First-principles data

When NaCuSi (P63/mmc) is calculated with PET-MAD-S 1.6 (machine-learned potential), the lowest optical phonon at the zone centre (negative if imaginary) is 58.91 cm⁻¹.